Simulation summary

formula & space group & case & method & remark & ΔE$_{f}$ [eV] \\
\hline
TaTi2Sn2Se10 & P3m1 & neutral Se-on-Sn antisite (site 2 of 2), 45-atom cell, from the pure elements & MACE-MPA-0 (machine-learned potential) & doubtful: it includes the strain energy of another functional's geometry & 1.27 \\
strontium hafnium oxide (SrHfO$_{3}$) & R$\bar{3}$ & neutral Hf$_{i}$, 30-atom host supercell, chemical potentials taken from the elemental phases & DFT-HSE06 & doubtful: it includes the strain energy of another functional's geometry & 4.53 \\
GeSi$_{4}$C$_{2}$ & Cm & neutral Ge$_{i}$, 42-atom host supercell, chemical potentials taken from the elemental phases & rMS-RPBEl & doubtful: it includes the strain energy of another functional's geometry & 2.34 \\
La$_{2}$ScPt$_{4}$Ga$_{3}$ & P$\bar{4}$m2 & neutral Ga$_{Pt}$ (site 2 of 3), 30-atom host supercell, chemical potentials taken from the elemental phases & r2SCAN+SOC & - & 0.91 \\
ordered Sc$_{0.75}$In$_{0.25}$N & Cmmm & neutral In$_{Sc}$ (site 3 of 3), 32-atom host supercell, chemical potentials taken from the elemental phases & DFT-r2SCAN & - & 4.58 \\
Ca$_{3}$Pt$_{6}$B$_{2}$Si & C2/m & neutral Va$_{Ca}$ (16-fold site), 36-atom host supercell, chemical potentials taken from the elemental phases & DFT-HSE06 & doubtful: it includes the strain energy of another functional's geometry & 2.01 \\
V4HfTiO10 & Amm2 & neutral O vacancy (next to 2 Ti and 2 V), 48-atom cell, from the pure elements & WC & doubtful: it includes the strain energy of another functional's geometry & 5.59 \\
SrNi6P2 & P4/mmm & neutral Ni interstitial, 36-atom cell, from the pure elements & MACE-MPA-0 (machine-learned potential) & - & 1.32 \\
Cd$_{3}$Zn$_{4}$S$_{7}$ & Cm & neutral S$_{i}$, 28-atom host supercell, chemical potentials taken from the elemental phases & r2SCAN+D3(BJ)-ATM & - & 1.54 \\
LaScPd$_{6}$ & P4/mmm & neutral Va$_{La}$, 32-atom host supercell, chemical potentials taken from the elemental phases & rVV10 & doubtful: it includes the strain energy of another functional's geometry & 4.00 \\
Y$_{6}$Ge$_{2}$Se$_{3}$S & P$\bar{1}$ & neutral Va$_{Y}$ (next to 3 Ge and 3 Se), 36-atom host supercell, chemical potentials taken from the elemental phases & PET-MAD-S 1.6 (machine-learned potential) & - & 3.83 \\
V2Ru & I4/mmm & neutral Ru vacancy, 27-atom cell, Ru-rich & DFT-HSE06 & doubtful: it includes the strain energy of another functional's geometry & 3.80 \\
Sr$_{3}$MgAl$_{8}$ & R3m & neutral Sr$_{Mg}$, 48-atom host supercell, chemical potentials taken from the elemental phases & PET-OMAD-S (machine-learned potential) & - & -0.90 \\
TiAl5 & Cmmm & neutral Al vacancy (site 1 of 3), 36-atom cell, Al-rich & DFT-PBEsol & - & 1.28 \\
AuInSb & F$\bar{4}$3m & neutral In$_{Au}$, 48-atom host supercell, chemical potentials taken from the elemental phases & r2SCAN+D3(BJ)-ATM+SOC & - & 0.70 \\
LiNiSO4F & P-1 & neutral O interstitial, 32-atom cell, from the pure elements & r2SCAN+rVV10 & - & 2.48 \\
scandium sesquitelluride (Sc$_{2}$Te$_{3}$) & C2/m & neutral Sc$_{i}$, 30-atom supercell, Te-rich conditions & DFT-HSE06 & doubtful: it includes the strain energy of another functional's geometry & 2.75 \\
Ti$_{6}$RuCu$_{5}$ & Cm & neutral H$_{i}$, 36-atom host supercell, chemical potentials taken from the elemental phases & DFT-PBEsol & - & -0.76 \\
CaZn$_{2}$AlSi & I$\bar{4}$m2 & neutral Zn$_{Al}$, 25-atom host supercell, chemical potentials taken from the elemental phases & DFT-PBEsol & - & 0.09 \\
SrMgGaGe$_{2}$ & I$\bar{4}$m2 & neutral Mg$_{Ga}$, 25-atom host supercell, chemical potentials taken from the elemental phases & DFT-HSE06 & doubtful: it includes the strain energy of another functional's geometry & -0.21 \\
InAl$_{2}$NP$_{2}$ & Imm2 & neutral Va$_{In}$, 30-atom host supercell, chemical potentials taken from the elemental phases & DFT-HSE06 & doubtful: it includes the strain energy of another functional's geometry & 4.62 \\
CaYAgCu & F$\bar{4}$3m & neutral Ca$_{Y}$, 32-atom host supercell, chemical potentials taken from the elemental phases & optB86b-vdW & doubtful: it includes the strain energy of another functional's geometry & 0.01 \\
AuInSn & P6$_{3}$mc & neutral Va$_{Au}$, 24-atom host supercell, chemical potentials taken from the elemental phases & DFT-r2SCAN & - & 0.61 \\
Y$_{5}$Sb$_{3}$ & P6$_{3}$/mcm & neutral Va$_{Y}$ (8-fold site), 32-atom supercell, Sb-rich conditions & SOGGA11 & doubtful: it includes the strain energy of another functional's geometry & -0.97 \\
Ti$_{10}$Si$_{7}$ & P$\bar{3}$1m & neutral Si$_{i}$, 34-atom supercell, Si-rich conditions & DFT-r2SCAN & - & -0.32 \\
Cs$_{2}$LiBi & Cmcm & neutral Va$_{Li}$, 32-atom host supercell, chemical potentials taken from the elemental phases & DFT-r2SCAN & - & 1.52 \\
Mg$_{3}$Cd$_{2}$ZnTe$_{6}$ & P$\bar{4}$m2 & neutral Va$_{Cd}$, 48-atom host supercell, chemical potentials taken from the elemental phases & PBEsol+D3 & doubtful: it includes the strain energy of another functional's geometry & 2.74 \\
ZrTi3N & Pm-3m & neutral Zr-on-Ti antisite, 40-atom cell, from the pure elements & r2SCAN+D3(BJ) & - & 0.21 \\
KCr5S8 & C2/m & neutral S vacancy (site 1 of 4), 28-atom cell, from the pure elements & DFT-PBEsol & not the ground state & 3.07 \\
GaAl$_{5}$As$_{5}$Sb & P3m1 & neutral Al$_{Ga}$, 48-atom host supercell, chemical potentials taken from the elemental phases & DFT (LDA) & doubtful: it includes the strain energy of another functional's geometry & -0.30 \\
MgCd4S5 & I-4m2 & neutral Cd interstitial, 30-atom cell, from the pure elements & DFT-HSE06 & doubtful: it includes the strain energy of another functional's geometry & 3.65 \\
Sc4AuGa3 & P4/mmm & neutral Au-on-Ga antisite (site 2 of 2), 32-atom cell, from the pure elements & OFR2 & doubtful: it includes the strain energy of another functional's geometry & -0.59 \\